DFT results

- gas-phase reaction Hf(CH3O)(MeCp)2(CH3) + HOSiH2OSiH2OH → Hf(OSiH2OSiH2OH)(CH3O)(MeCp)2 + CH4, path: direct proton transfer from the second OH; second reactant: a molecular model of a pair of neighbouring silanols; surface modeled: silica: ωB97M-V//ωB97X-D3(BJ) κ_Eckart (highest TS, 100 °C) 1.1, κ_Eckart (highest TS, 200 °C) 1.1, κ_Eckart (highest TS, 300 °C) 1, κ_Eckart (highest TS, 400 °C) 1
- gas-phase formation of GaI3 and HF from GaFI2 and HI by protonolysis: ωB97M-V//ωB97X-D3(BJ) κ_Eckart (highest TS, 100 °C) 1, κ_Eckart (highest TS, 200 °C) 1, κ_Eckart (highest TS, 300 °C) 1, κ_Eckart (highest TS, 400 °C) 1
- the gas-phase protolysis Ta(N(CH3)2)5 + H2O2 → Ta(N(CH3)2)4(OOH) + HN(CH3)2: ωB97M-V//ωB97X-D3(BJ) κ_Eckart (highest TS, 100 °C) 1, κ_Eckart (highest TS, 200 °C) 1, κ_Eckart (highest TS, 300 °C) 1, κ_Eckart (highest TS, 400 °C) 1
- gas-phase formation of Ta(CH3CH2O)Br4 and HBr from TaBr5 and CH3CH2OH by protonolysis: ωB97M-V//ωB97X-D3(BJ) κ_Eckart (highest TS, 100 °C) 1, κ_Eckart (highest TS, 200 °C) 1, κ_Eckart (highest TS, 300 °C) 1, κ_Eckart (highest TS, 400 °C) 1
- exchange reaction W(CH3)3F3(g) + Al(CH3)3(g) → W(CH3)4F2(g) + Al(CH3)2F(g): ωB97M-V//ωB97X-D3(BJ) κ_Eckart (highest TS, 100 °C) 1, κ_Eckart (highest TS, 200 °C) 1, κ_Eckart (highest TS, 300 °C) 1, κ_Eckart (highest TS, 400 °C) 1
- the gas-phase ligand exchange SiH2(CH3)(N(CH3)2) + SiH4 → SiH3N(CH3)2 + SiH3CH3: ωB97M-V//ωB97X-D3(BJ) κ_Eckart (highest TS, 100 °C) 1.2, κ_Eckart (highest TS, 200 °C) 1.1, κ_Eckart (highest TS, 300 °C) 1.1, κ_Eckart (highest TS, 400 °C) 1
- the gas-phase protolysis Rh(hfac)(CO)2 + HI → RhI(CO)2 + Hhfac, Hhfac: hexafluoroacetylacetone (enol), hfac: hexafluoroacetylacetonate: ωB97M-V//ωB97X-D3(BJ) κ_Eckart (highest TS, 100 °C) 0.98, κ_Eckart (highest TS, 200 °C) 0.98, κ_Eckart (highest TS, 300 °C) 0.98, κ_Eckart (highest TS, 400 °C) 0.99
- the gas-phase protolysis BCl(NH2)2 + NH3 → B(NH2)3 + HCl: ωB97M-V//ωB97X-D3(BJ) κ_Eckart (highest TS, 100 °C) 1, κ_Eckart (highest TS, 200 °C) 1, κ_Eckart (highest TS, 300 °C) 1, κ_Eckart (highest TS, 400 °C) 1
- gas-phase abstraction Rh(EtCp)(cod) + H → Rh(cyclo[C(CHCH3)CHCHCHCH])(cod) + H2, cod: 1,5-cyclooctadiene: ωB97M-V//ωB97X-D3(BJ) κ_Eckart (highest TS, 100 °C) 3.1, κ_Eckart (highest TS, 200 °C) 2, κ_Eckart (highest TS, 300 °C) 1.6, κ_Eckart (highest TS, 400 °C) 1.4
- gas-phase formation of GeH3OC(CH3)(O) and H2 from GeH4 and CH3C(O)OH by protonolysis: ωB97M-V//ωB97X-D3(BJ) κ_Eckart (highest TS, 100 °C) 2.2, κ_Eckart (highest TS, 200 °C) 1.6, κ_Eckart (highest TS, 300 °C) 1.4, κ_Eckart (highest TS, 400 °C) 1.3
- the gas-phase ligand exchange Si(CH3)4 + SiH3N(CH3)2 → Si(CH3)3(N(CH3)2) + SiH3CH3: ωB97M-V//ωB97X-D3(BJ) κ_Eckart (highest TS, 100 °C) 1, κ_Eckart (highest TS, 200 °C) 1, κ_Eckart (highest TS, 300 °C) 1, κ_Eckart (highest TS, 400 °C) 1
- gas-phase formation of SiH2IOOH and HI from SiH2I2 and H2O2 by protonolysis: ωB97M-V//ωB97X-D3(BJ) κ_Eckart (highest TS, 100 °C) 1, κ_Eckart (highest TS, 200 °C) 1, κ_Eckart (highest TS, 300 °C) 1, κ_Eckart (highest TS, 400 °C) 1
- gas-phase silylation Rh(acac)(cod) + SiH2Cl2 → Rh(SiHCl2)(cod) + Hacac, Hacac: acetylacetone (enol), acac: acetylacetonate, cod: 1,5-cyclooctadiene: ωB97M-V//ωB97X-D3(BJ) κ_Eckart (highest TS, 100 °C) 1, κ_Eckart (highest TS, 200 °C) 1, κ_Eckart (highest TS, 300 °C) 1, κ_Eckart (highest TS, 400 °C) 1
- gas-phase formation of SiHCl(OCH3)2 and HCl from SiHCl2OCH3 and CH3OH by protonolysis: ωB97M-V//ωB97X-D3(BJ) κ_Eckart (highest TS, 100 °C) 1, κ_Eckart (highest TS, 200 °C) 1, κ_Eckart (highest TS, 300 °C) 1, κ_Eckart (highest TS, 400 °C) 1